Formula; Space group; Functional; Volume [Å³ per atom]
LaPt3AuB; P6/mmm; DFT-r2SCAN; 17.2
Pd₂LaGeSi; I4mm; DFT-r2SCAN; 18.9
Y₃Sc₃In₂ intermetallic; Pmmm; DFT-r2SCAN; 26.1
Mg₁₄MnSn intermetallic; Amm2; DFT-r2SCAN; 22.0
Ba4SnAs4; P42/nmc; r2SCAN+rVV10; 35.0
rubidium lithium mercury fluoride (Rb₃Li₂HgF₈); P3̄m1; DFT-r2SCAN; 17.0
rubidium thallium cadmium bromide (Rb₂Tl₂CdBr₆); C2/m; r2SCAN+rVV10; 36.7
Y4GaCTe; Cmcm; DFT-r2SCAN; 25.0